Computed values

Crystal & System & Method & Remark & Solution energy (taking up hexagonal La2O3 and H2O and giving off monoclinic ZrO2) [eV per La] \\
\hline
freestanding ZrO2 membrane with (-111) faces and 6 cation layers, derived from the monoclinic P21/c polymorph & with 2 H2O taken up on each face, doped with 1 La for Zr and 1 interstitial H per 44 Å² cell, dopants in the middle layers & one-shot HSE06 on r²SCAN+rVV10 orbitals and geometries & not checked against measurements & 0.968 \\